## monoclinic NbPtS6Sn [Cm]
vdW-DF-cx results
mean density of states in a window of roughly ±0.2 eV centred on E_F: 0.412 states/eV per atom